DFT results

r²SCAN+rVV10 predicts that Ti_5 supported on non-terminated Si(100) with a p(2×2) buckled-dimer structure (best structure from the search, no reaction with the substrate) (remark: this method missed its lab check; an atom lies within the surface; a larger cell may hold a lower, longer shape; rests on an intact structure that is metastable against reacting with the surface; the flat form isn't level) has a binding energy per atom against isolated adatoms (positive if bound) of -0.15 eV, an energy per atom relative to the bulk metal of -0.06 eV, a binding energy per atom against free atoms (positive if bound) of 4.94 eV and an energy to split into adsorbed clusters of 3 and 2 atoms of 0.97 eV. r²SCAN+rVV10 predicts that Ir_4/O-TiN(111) (full O layer on the next N sites) (best structure from the search, no reaction with the substrate) (remark: this method missed its lab check; rests on an intact structure that is metastable against reacting with the surface; an idealized termination) has a binding energy per atom against isolated adatoms (positive if bound) of 2.50 eV, an energy to detach one atom as an isolated adatom of 3.58 eV and an energy to split into adsorbed clusters of 2 and 2 atoms of 4.05 eV.